| Compound | Space group | Case | Method | Remark | Result |
|---|---|---|---|---|---|
| rock-salt magnesium sulfide(110) surface | - | 9.2 Å film | PBEsol | - | average distance from each atom to its closest neighbor 2.508 angstrom; slab thickness between the outermost nuclei 7.417 angstrom; shortest interatomic contact 2.446 angstrom |
| zinc-blende boron phosphide(110) surface | - | 20.8 Å film | PBEsol | - | average distance from each atom to its closest neighbor 1.943 angstrom; slab thickness between the outermost nuclei 19.47 angstrom; shortest interatomic contact 1.890 angstrom |
| tetragonal LiAgCl2(110) surface | P4/mmm | 8.0 Å film | PBEsol | - | average distance from each atom to its closest neighbor 2.590 angstrom; slab thickness between the outermost nuclei 5.621 angstrom; shortest interatomic contact 2.452 angstrom |
| tetragonal Cd2SSe(110) surface | P4/mmm | 5.5 Å film | PBEsol | - | average distance from each atom to its closest neighbor 2.650 angstrom; slab thickness between the outermost nuclei 3.245 angstrom; shortest interatomic contact 2.568 angstrom |
| trigonal MnFeNi(11-20) surface | P3m1 | 6.1 Å film | PBEsol | doubtful | average distance from each atom to its closest neighbor 2.286 angstrom; slab thickness between the outermost nuclei 4.723 angstrom; shortest interatomic contact 2.236 angstrom |
| SnGe4Se2Te3 | Cm | (010) surface, 6.2 Å film | PBEsol | - | average distance from each atom to its closest neighbor 2.618 angstrom; slab thickness between the outermost nuclei 4.257 angstrom; shortest interatomic contact 2.348 angstrom |
| Mg3Sn | - | (0001) film, about 10 Å thick, with In for the outermost Mg | LDA | - | average distance from each atom to its closest neighbor 3.049 angstrom; thickness d from the bottommost to the topmost atom 8.017 angstrom; dNN between a substituted site and the rest of the film 3.099 angstrom |
| orthorhombic TiCoSi(010) surface | Pnma | 5.5 Å film | PBEsol | - | average distance from each atom to its closest neighbor 2.343 angstrom; slab thickness between the outermost nuclei 3.879 angstrom; shortest interatomic contact 2.274 angstrom |